We ran DFT (r2SCAN) on the Be-vacancy pair (Be_Ga–V_N) in GaN (charge 0, C3v symmetry, local vibrational mode: the 3rd highest of 3, in a phonon gap) and found that its mode kinetic energy fraction on the defect Be is 0.68, its kinetic energy distribution (KED) fraction for the most strongly contributing of 3 N atoms located 1.71 Å from the defect Be is 0.06, its kinetic energy distribution (KED) fraction for the 2nd most contributing of 3 N atoms located 1.71 Å from the defect Be is 0.05, its mode kinetic energy fraction on N at 1.71 Å from the defect Be atom (3rd highest value among 3 such neighbors) is 0.04 and its vibration angle of the defect's Be atom with respect to the c-axis is 2 degrees. When an ordered monolayer of the thiol C11H24OS (R-SH → RS* + H*, R = 11-hydroxyundecyl, H* on a surface anion) on clean rutile SnO₂(110) (4.66 molecules/nm², 2 per cell) is calculated with BEEF-vdW on rev-vdW-DF2 geometries (remark: this kind of calculation missed its lab check; sensitive to the slab's thickness; such changes were mostly too negative; may be far off, as the layer closes the slab's gap), the WF shift vs. uncoated substrate (flat-band vacuum-level step) is -1.67 eV.